First-principles data

near-interface oxygen vacancy in a-ZrO2/a-Al2O3, at a depth of 1.1 Å in amorphous Al2O3 from interface 2, with 2 Al and 1 Zr nearest neighbors by DFT (r2SCAN) (remark: one site in one model; a metastable level in HSE06; a lower structure may be missing; the same calculation in HSE06 missed its lab check) => (+2/+1) charge transition level above the VBM of amorphous ZrO2 3.42 eV